First-principles data

When an H atom (neighbours In at 1.80 Å (which has 4 O), In at 2.22 Å (5 O); nearest O at 2.63 and 2.67 Å) at an O vacancy holding one H (charge +1; as H on metal; the missing O was bonded to 2 In and 2 Zn; nearest metals In at 2.0 Å, Zn at 2.2 Å, In at 2.2 Å, Zn at 2.3 Å and Ga at 3.4 Å) in amorphous InGaZnO4 of low density (5.24 g/cm³) is calculated with LAK on r²SCAN geometries (remark: such values missed their lab check, which had only other elements; a learned potential made the glass), the ²H NMR quadrupolar coupling parameter C_Q is 0.049 MHz and the η_Q is 0.27.